First-principles data

- Sr2ZrSnO6 (I4/m), -2.4% biaxial strain in the (100) plane, other dimensions held: GGA-PBEsol theoretical minimum direct band gap 4.497 eV
- Ba2ZrPbO6 (P4/mmm), +2.4% biaxial strain in the (001) plane, other dimensions held: HSE06@PBE theoretical minimum direct band gap 1.973 eV